First-principles data

Calculations on a single antimony atom on the ruthenium (0001) surface covered by a full monolayer of hydrogen at fcc hollow sites with r2SCAN+rVV10 yield a nearest-neighbour distance to Ru at the preferred adsorption site of 2.63 angstrom, an adatom height at the lowest-energy site, relative to the outermost atom of the clean surface of 1.17 angstrom, a Bader charge q in the most favorable site of 0.39 e and an unsigned Hirshfeld spin moment of the adatom in its ground-state adsorption site of 0.00 Bohr magnetons.